Crystal; Space group; Method; Remark; E_mix (ref. SnPt2SSe5 and SnPt2STe5, both Cm) [meV per atom]
Pt2SnSTe2Se3; Cm; PET-MAD-S 1.6 (machine-learned potential); doubtful: it includes the strain energy of another functional's geometry; -0.886